| crystal | system | theory | remark | result |
|---|---|---|---|---|
| hydrogenated amorphous silicon carbonitride (a-SiCN:H, 21 at.% H, Si₄₆N₃₂C₂₆H₂₈ cell) | reaction Si-N + H2 → Si-H + H-N of one molecule with one Si-N bond, at one Si–N bond (1.94 Å) chosen for its low-lying transition state, where the attacked Si has 2 N and 2 C neighbors and the leaving N has 3 Si, at 103° and 144° to the bond | r2SCAN on r2SCAN+rVV10 geometries | the same calculation in r2SCAN+rVV10 missed its lab check on reaction energies; the glass is a bond-switching model; this glass's gap and easiest reactions may be those of defects | reaction energy relative to the gas-phase molecule and the pristine glass (negative = exothermic) -0.56 eV |
| *CH₃CH(CH₃)C(CH₃)CH₃ → *CH₃C(CH₃)C(CH₃)CH₃ + *H on the Al/Ru-terminated RuAl(110) facet | - | RPBE//rev-vdW-DF2 | not checked against measurements | ΔEr (each adsorbed species calculated separately) -0.51 eV |
| the reaction Pt(cod)* → Pt* + cod* on Pt(111) | cod: 1,5-cyclooctadiene | r2SCAN+rVV10//rev-vdW-DF2 | this method puts whole depositions too far uphill | ΔEr (each adsorbed species calculated separately) 0.93 eV |
| the reaction CH2CNH* → CH2CN* + H* on Al-terminated NiAl(100) | - | rev-vdW-DF2 | not checked against measurements | ΔEr (each adsorbed species calculated separately) -0.22 eV |
| pristine NiO(100) surface | etch step *Ni + *OH + HF(g) → *Ni-F + H2O(g) (HF turning OH into H2O; once the site has reacted with 1 HF), 1.38 nm² supercell | HSE06-D3(BJ)//r2SCAN+rVV10 | not checked against measurements; no Hubbard U; other bonds change too | most favorable ΔEr among the sites examined, with reactants and products both at infinite separation 0.22 eV |
| CH₂CH(ads) → CH₂(ads) + CH(ads) on Al/Cu-terminated θ CuAl₂(101) | - | r2SCAN+rVV10//rev-vdW-DF2 | not checked against measurements | ΔEr (each adsorbed species calculated separately) 0.68 eV |
| otherwise bare Si(001) 2×1 surface whose outermost layer is Ge | reaction CH2CH(CH3)2* → H* + CH2C(CH3)2(g) (β-hydride elimination; the group's β H atom goes to a surface Ge atom that is two bonds from its site) at the two atoms of one dimer (Ge-CH2CH(CH3)2 and Ge-H), cell area 2.36 nm² | HSE06-D3(BJ)//r2SCAN+rVV10 | not checked against measurements; a state with two lone dangling bonds may have a lower, spin-polarized form | ΔE_rxn (to separated products) 1.94 eV; E_adsorbed products − E_reactants, before desorption 0.92 eV; energy of desorption of the volatile reaction product 1.02 eV |
| a-SnO₂ | reaction Sn-O + CH3OH → Sn-OCH3 + H-O of one molecule with one Sn-O bond, for one representative 2.28 Å Sn–O bond, attacked Sn coordinated by 6 O, leaving O by 3 Sn, at 100° and 136° to the breaking bond | PBE0-D3(BJ) on r2SCAN+rVV10 geometries | the same calculation in r2SCAN+rVV10 missed its lab check on reaction energies; a learned potential made the glass; other bonds change too; the search is unsure in glasses with a metal; the molecule falls apart with no barrier | reaction energy relative to the gas-phase molecule and the pristine glass (negative = exothermic) 3.33 eV |
| dissociation of adsorbed HCHO to adsorbed CH₂ and O on Ru(0001) with 2.5 preadsorbed acetylacetonate ligands per nm² | 1.59 nm² cell, acac: acetylacetonate | rev-vdW-DF2 | not checked against measurements | ΔEr (each adsorbed species calculated separately) -0.95 eV |
| SiHCl₃* scission to SiCl₃* + H* over Ni-terminated δ-phase Ni₂Si (100) (lattice axes b < a < c) carrying 2.9 preadsorbed PF₃ per nm² | supercell area of 1.05 nm² | optB88-vdW//rev-vdW-DF2 | not checked against measurements; the layer rearranges into a higher form than its reference, and a lower one may exist; an adsorbed state may be short-lived; it may split as it lands | ΔEr (each adsorbed species calculated separately) -0.49 eV |
| otherwise H-covered Si(001)-2×1 | reaction Br* + H* → HBr(g) (recombinative desorption) at facing atoms of two dimer rows (Si-Br and Si-H), 2.36 nm² cell | rev-vdW-DF2//r2SCAN+rVV10 | not checked against measurements | ΔE_rxn (to separated products) 3.26 eV |
| a-GeSe | reaction Ge-Se + CH3OH → Ge-OCH3 + H-Se of one molecule with one Ge-Se bond, one site chosen for a low-lying TS, d(Ge–Se) = 2.36 Å, ∠Ge–Se–Ge = 97°, 4 Se on the attacked Ge, 2 Ge on the leaving Se | PBE0-D3(BJ) on r2SCAN+rVV10 geometries | the same calculation in r2SCAN+rVV10 missed its lab check on reaction energies; a learned potential made the glass | reaction energy relative to the gas-phase molecule and the pristine glass (negative = exothermic) 0.43 eV |
| reaction RuCl₄* → RuCl₃* + Cl* on Ru/Si-terminated CsCl-type RuSi(110) precovered with 14.4 Si per nm² | supercell area of 0.97 nm² | optB88-vdW//rev-vdW-DF2 | this method puts whole depositions too far uphill; the surface itself rearranges; the layer rearranges into a higher form than its reference, and a lower one may exist; an adsorbed state may be short-lived | ΔEr (each adsorbed species calculated separately) -1.75 eV |
| step cyclo[CH(SiI₃)CHCHCHCH]* → (C5H5)* + SiI₃* on Si/Ti-terminated C54-TiSi₂(131) (axes a < b < c) | - | r2SCAN+rVV10//rev-vdW-DF2 | not checked against measurements | ΔEr (each adsorbed species calculated separately) -2.52 eV |
| a-ZnSnO₃ | reaction Sn-O + HF → Sn-F + H-O of one molecule with one Sn-O bond, for a representative 2.04 Å bond between the Sn under attack (bound to 6 O) and the leaving-group O (bound to 2 Sn and 1 Zn, at 127° and 128° to the bond) | PBE0-D3(BJ) on r2SCAN+rVV10 geometries | the same calculation in r2SCAN+rVV10 missed its lab check on reaction energies; a learned potential made the glass; other bonds change too; the search is unsure in glasses with a metal; the molecule falls apart with no barrier; the attacked bond doesn't fully break; includes a lasting rearrangement of the glass | reaction energy relative to the gas-phase molecule and the pristine glass (negative = exothermic) 0.28 eV |
| the reaction CH3NC(CH2)NCH2* → CH3NC(CH2)N* + CH2* on Al/Cu-terminated η2-CuAl(001) (axes b < c < a) | - | r2SCAN+rVV10//rev-vdW-DF2 | not checked against measurements | ΔEr (each adsorbed species calculated separately) -0.74 eV |
| a-Si₃N₄ surface at coverages of 4.3 nm⁻² for NH₂ and 4.3 nm⁻² for NH | etch step (*N)2(*NH)Si(NH2) + HF(g) + H2O(g) → (*N)2(*NH)SiF + H2O(g) + NH3(g) (HF replacing NH2, with H2O as the proton's relay), Si site with initial Si-N bond lengths of 1.71, 1.71, 1.81 and 1.85 Å, cleavage of the 1.71 Å bond, 1.16 nm² surface cell | HSE06-D3(BJ)//r2SCAN+rVV10 | not checked against measurements; its edge-sharing tetrahedra may be unusually reactive; one patch of a glass that a learned potential made; one site of one small amorphous model; the surface is metastable, as it has a lower form | overall reaction energy (isolated reactants to isolated products) -0.89 eV; energy of reaction from infinitely separated reactants to surface-bound products prior to desorption -1.86 eV; E_des (both gaseous products together) 0.97 eV |
| surface step H₂* → 2 H* over mixed Al/Sc-terminated Al₃Sc(111) carrying 8.6 Cl per nm² | supercell area of 1.16 nm² | rev-vdW-DF2 | not checked against measurements | ΔEr (each adsorbed species calculated separately) -0.52 eV |
| reaction HBr* → Br* + H* on Sc/Si-terminated ScSi(010) (axes c < a < b) | - | r2SCAN+rVV10//rev-vdW-DF2 | not checked against measurements | ΔEr (each adsorbed species calculated separately) -2.81 eV |
| the reaction Ni(CH2CHCH2)(Cp)* → Ni(Cp)* + CH2CHCH2* on Ni/Si-terminated NiSi(010) (axes b < a < c) | - | optB88-vdW//rev-vdW-DF2 | this method puts whole depositions too far uphill | ΔEr (each adsorbed species calculated separately) -1.48 eV |
| bare zinc-blende ZnS(110) | etch step *SH + *SH → *S + H2S(g) (H2S forming from SH and a neighbouring SH; once the site has reacted with 2 HBr), 1.22 nm² supercell | HSE06-D3(BJ)//r2SCAN+rVV10 | not checked against measurements; other bonds change too; the initial surface may have a lower form | reaction energy (to separated products), optimal site found 0.79 eV |
| the reaction AlHF* → AlF* + H* on Al-terminated Ni2Al3(10-11) | - | rev-vdW-DF2 | this method puts whole depositions too far uphill | ΔEr (each adsorbed species calculated separately) -0.19 eV |
| surface reaction IrF₂(ads) + H(ads) → IrF(ads) + HF(ads) on Ir(100) | - | optB88-vdW//rev-vdW-DF2 | this method puts whole depositions too far uphill | ΔEr (each adsorbed species calculated separately) -0.20 eV |
| surface reaction CHCHO_ads → C₂H₂_ads + O_ads on single-crystal Rh(100) | - | rev-vdW-DF2 | not checked against measurements | ΔEr (each adsorbed species calculated separately) -0.36 eV |
| the reaction Si3H8* → SiH3SiH2* + SiH3* on Si-terminated Mo3Si(110) precovered with 3.7 N(CH3)2 per nm² | 1.35 nm² cell | RPBE//rev-vdW-DF2 | not checked against measurements; the layer rearranges into a higher form than its reference, and a lower one may exist; an adsorbate has partly split; the search may have missed a lower arrangement of the layer | ΔEr (each adsorbed species calculated separately) -0.39 eV |
| Si₄₂C₁₀O₆₄ model of amorphous silicon oxycarbide containing 9 at.% carbon and no hydrogen | reaction Si-C + HBr → Si-Br + H-C of one molecule with one Si-C bond, at one 1.97 Å Si–C bond picked for a low product, with the attacked Si bonded to 3 O and 1 C, and the leaving C to 4 Si at 100°, 110° and 111° to the bond | rev-vdW-DF2 on r2SCAN+rVV10 geometries | the same calculation in r2SCAN+rVV10 missed its lab check on reaction energies; the glass is a bond-switching model | reaction energy relative to the gas-phase molecule and the pristine glass (negative = exothermic) -2.11 eV |
| HI* → H* + I* bond scission on Si-terminated CoSi₂ (111) pre-covered with 7.2 I nm⁻² | supercell area of 1.12 nm² | r2SCAN+rVV10//rev-vdW-DF2 | not checked against measurements | ΔEr (each adsorbed species calculated separately) -0.49 eV |
| elementary step SiH₃CH₃* → SiH₂CH₃* + H* on the Si termination of tetragonal MoSi₂(112) at 12.1 nm⁻² O precoverage | supercell area of 1.24 nm² | rev-vdW-DF2 | not checked against measurements; the surface itself rearranges; the layer has a lower arrangement that the search missed; may include a further rebuilding of the surface | ΔEr (each adsorbed species calculated separately) 0.00 eV |
| reaction NiCp2* → Ni(Cp)* + (Cp)* on Ni(111) | - | optB88-vdW//rev-vdW-DF2 | this method puts whole depositions too far uphill | ΔEr (each adsorbed species calculated separately) -1.85 eV |
| the reaction Hf(MeCp)(NH3)* → Hf(NH3)* + (MeCp)* on Hf/N-terminated HfN(100) | - | rev-vdW-DF2 | this method puts whole depositions too far uphill | ΔEr (each adsorbed species calculated separately) 0.90 eV |
| a-Nb₂O₅ | reaction Nb-O + HBr → Nb-Br + H-O of one molecule with one Nb-O bond, one representative site, d(Nb–O) = 1.91 Å, ∠Nb–O–Nb = 151°, attacked Nb bound to 5 O, leaving O to 2 Nb | r2SCAN+rVV10 | this method missed its lab check on reaction energies; a learned potential made the glass; other bonds change too; the search is unsure in glasses with a metal; the molecule splits at another bond first; the attacked bond doesn't fully break | reaction energy relative to the gas-phase molecule and the pristine glass (negative = exothermic) -0.11 eV |
| the reaction cyclo[CCHCHCHCHCH]* → CHCHCHCHCCH* on Cu(111) | - | RPBE//rev-vdW-DF2 | not checked against measurements | ΔEr (each adsorbed species calculated separately) 2.14 eV |